Simulation summary

When C on Ge's site next to S on Ge's site in diamond-cubic Ge (space group Fd-3m) (at the measured lattice, charge 0, atom: S with 3 Ge at 2.40 Å, part of the defect) is calculated with r²SCAN ΔSCF (remark: such values missed their lab check, which had only other elements; one k-point can split like atoms by about 0.3 eV), the S 2p core-level shift with respect to S_Ge in the 0 charge state is 0.25 eV, the initial-state component of the S 2p XPS chemical shift, referenced to sulfur substituting for germanium in the 0 charge state is 0.17 eV and the final-state screening term in ΔE_B(S 2p) relative to S_Ge(q = 0) is 0.08 eV.
We ran DFT-HSE06 on V_O + N near the interface of a-Al₂O₃ on a-InGaZnO₄ (2.0 Å into the amorphous Al2O3 from interface 1) (remark: one site in one model; a lower state of another sort isn't counted; a lower structure may be missing; the defect moves or rebonds away from this site; includes a wider rearrangement of the stack; an unsure charge correction; not checked against measurements) and found that its detachment energy of nitrogen as a free atom when the Fermi level lies at the valence band edge of amorphous InGaZnO₄ is 8.58 eV and its nitrogen binding energy (positive when bound, relative to the free atom) for a midgap Fermi level in amorphous InGaZnO₄ is 4.65 eV.
We ran r²SCAN+rVV10//rev-vdW-DF2 on the reaction AlI* → Al* + I* on Al/Rh-terminated RhAl(110) precovered with 8.9 O per nm² (1.01 nm² cell) (remark: this method puts whole depositions too far uphill; the surface itself rearranges; may include a further rebuilding of the surface) and found that its reaction energy with each species adsorbed separately is -0.14 eV.
When the etch step *Ga + *OH + HF(g) + H2O(g) → *Ga-F + H2O(g) + H2O(g) (HF turning OH into H2O, with H2O as the proton's relay) on beta-Ga₂O₃(010) bearing 5.8 terminal OH/nm² and 5.8 bridging OH/nm² (1.37 nm² cell) is calculated with r²SCAN+rVV10 (remark: not checked against measurements; a better way to the gas may need less), the desorption energy E_des of both gas-phase products is 2.11 eV.
We ran DFT-HSE06 on an interstitial Rh atom (Rhᵢ) in alpha-aluminum oxide (charge 0, spin 1/2, about C1 symmetry, nucleus: O with 4 Al at 1.82 to 2.20 Å and 1 Rh at 2.10 Å, 2.1 Å from the atom with the most spin) and found that its ¹⁷O A_iso is -35.1 MHz, its electron–nuclear dipolar coupling constant T for ¹⁷O (A∥ = A_iso + 2T) is -10.3 MHz, its oxygen-17 quadrupole coupling constant (QCC) is 1.43 MHz, its η_Q is 0.32, its Voronoi atomic spin population ρ is 0.060 electrons and its s-orbital spin population in the atom's PAW sphere is 0.004 electrons.
When an O atom (bonded to 1 Ga and 3 Zn; 2.91 Å from the defect) at an O vacancy (charge +2; the missing O was bonded to 1 Ga and 3 Zn; nearest metals Ga at 2.0 Å, Zn at 2.1 Å, Zn at 2.7 Å, Zn at 2.8 Å and Ga at 3.4 Å) in amorphous In-Ga-Zn oxide (In:Ga:Zn = 1:3:6) is calculated with DFT-r2SCAN (remark: not checked against measurements; a learned potential made the glass; without the cell's charged background, about 0.2 eV higher per unit of positive charge; with the core hole its sign may differ), the initial-state O 1s core-level binding energy shift relative to the O average in the defect-free film is 0.01 eV and the ΔE_B(O 1s, initial state) with respect to the same site in the defect-free cell is 0.45 eV.
When the gas-phase dissociative electron attachment e⁻ + Co(CO)2(NO)(PMe3) → Co(CO)(NO)(PMe3)⁻ + CO is calculated with r²SCAN-D4//ωB97X-D3(BJ) (remark: not checked against measurements), the thermochemical onset at 0 K is 1.01 eV.
When an extra F atom in amorphous Ti37Al27C36 (mean over cells, most stable site half filled in equilibrium with ideal F2 gas) is calculated with PBEsol on rescaled r²SCAN geometries (remark: not checked against measurements; a site's energy may be too low, if the glass itself settled; a cell of the glass isn't fully settled; a most stable site has a host atom moved to another place, and a lower one may have been missed; the glass itself settled at a site, which makes this unsure; a learned potential made the glass), the log₁₀(p/bar) of the gas at 25 °C is -116.6, the log₁₀(p/bar) of the gas at 100 °C is -91.4 and the log₁₀(p/bar) of the gas at 400 °C is -47.0.